ZnPt2In in Pmm2, +1% biaxial strain in the (010) plane, other dimensions held | rMS-RPBEl | density of states within about 0.2 eV of the Fermi level 0.271 states/eV per atom | mean Fermi velocity 10.41 10⁵ m/s | energy relative to the unstrained cell 3.852 meV/atom | mean in-plane stress, positive in tension 3.603 GPa
Ag2RhCu in P4mm | TPSS | net moment 0.14 μB/atom
NaCaLaF6 in P3, (0001)-plane biaxial strain: -2% | DD-RSH-CAM | theoretical smallest direct gap 13.67 eV
SnPb3Se2Te2 in R3m | r2SCAN+rVV10 (remark: doubtful) | hole mass (harmonic mean over directions) 0.099 m_e
KBaSb in P63/mmc | DFT (r2SCAN) | mean electron mass 0.32 m_e
K3F2Cl in Immm | DFT (PBEsol) | static permittivity 6.7
InGaS2 in P2_1/m, (010)-plane biaxial strain: +2.4% | MACE-MPA-0 (machine-learned potential) | energy relative to the unstrained cell 2.633 meV/atom | mean in-plane stress, positive in tension 0.564 GPa
CoAlSb in F-43m | DFT (r2SCAN) | density of states within about 0.2 eV of the Fermi level 0.439 states/eV per atom | mean Fermi velocity 6.529 10⁵ m/s
ScTi4Cu in P4/mmm | PET-MAD-S 1.6 (machine-learned potential) (remark: doubtful: it relaxed to a cell whose proportions differ from the given one's by over 8%) | elastic constant C44 61.76 GPa | Poisson's ratio (Hill average) 0.325 | longitudinal speed of sound in a polycrystal 5.359 km/s | transverse speed of sound in a polycrystal 2.728 km/s | elastic Debye temperature 350.9 K
MgBe5S2Te4 in P3m1 | hybrid DFT (HSE06) | volume 21.1 Å³/atom
Cs2AgRhCl6 in P-3m1 | DFT (LDA) | theoretical smallest direct gap 1.313 eV
WV3S6Te2 in P3m1 | MS0 | net moment 0.25 μB/atom
Cu3Au-type Pt3Cd, keeping the Pt3In lattice | DFT (PBEsol) | lowest optical phonon at the zone centre (negative if imaginary) 113.1 cm⁻¹
AlVO4 in F-43m, (001)-plane biaxial strain: +1% | BLYP+U | theoretical smallest direct gap 3.371 eV
zinc-blende AlN, shear strain of +2.25% between the [110] and [001] directions | hybrid DFT (HSE06) | theoretical band gap 4.53 eV; vs experimental value: unstrained AlN (zincblende, F-43m): band gap 5.4 eV (298 K)
RaAs2O6 in P-31m | r2SCAN+D3(BJ) | mean electron mass 0.41 m_e